unimolecular gas-phase decomposition of GeH(GeH3) to GeH + GeH3 by B2GP-PLYP-D3(BJ)//ωB97X-D3(BJ) (remark: not checked against measurements) → bond dissociation energy (BDE) at 0 K 2.37 eV
amorphous SiO2 with 4.1 OH per nm², MoOF4 adsorbed on a full inhibitor layer of acetic acid (bound by AcOH + OH* → C2H3O2* + H2O; 3.4 per nm²), less one molecule per cell,, 1.45 nm² cell by transition-state theory on ωB97M-V//r²SCAN+rVV10 (remark: not checked against measurements; one patch of a glass that a learned potential made; the slab has a lower form; with estimated vibrations) → Arrhenius Ea for molecular desorption at 400 °C 1.05 eV, log10 of the molecular desorption rate constant in s⁻¹ at 250 °C 7.7, log10 of the molecular desorption rate constant in s⁻¹ at 400 °C 10.0, log10 of the molecular desorption rate constant in s⁻¹ at 550 °C 11.4